First-principles data

When LiAg3F4 [Pmn21] is calculated with r2SCAN meta-GGA, the mean electron mass is 0.68 electron masses.